Computed values

At the r2SCAN+U level, BiMnIrO$_6$ (P4$_2$nm) shows an absolute local spin moment on Mn including SOC of 3.62 μB and an absolute local spin moment on Ir including SOC of 0.51 μB.
According to DFT-r2SCAN, Ti$_3$Cu$_3$N (Fd-3m) has a m(Ti) of 0.11 μB.
At the DFT-r2SCAN level, ZnAs$_2$ (P4$_3$2$_1$2) shows an energy separation ΔE to the next valence band of 0.00 eV.
At the DFT-r2SCAN level, La$_4$YS$_5$ (I4/m) shows a La-5d N(E$_F$) per eV per La atom of 0.82, a La-4f N(E$_F$) per eV per La atom of 0.21, an Y-4d N(E$_F$) per eV per Y atom of 0.77 and a S-3p N(E$_F$) per eV per S atom of 0.065.